Calculated properties

monoclinic TiV$_5$O$_8$ [Cm] | r²SCAN+U | D$_{calc}$: 4.67 g/cm³ | energy relative to competing phases: 37 meV atom⁻¹